[MEAM (force field)] PtCu3 (Pmmm), (110) surface, 6.5 Å film: surface energy γ = 1.40 J/m^2
[DFT-PBE] WMoN(110) slab (P2/m, monoclinic), 9.9 Å slab: surface energy γ = 2.26 J/m^2
[SevenNet-0 (machine-learned potential)] rock-salt ScN(001) slab, 11.2 Å slab: surface energy γ = 1.13 J/m^2
[PET-OMAD-S (machine-learned potential)] δ′-NbN (P63/mmc), (11-20) surface, 5.9 Å film: surface energy γ = 2.51 J/m^2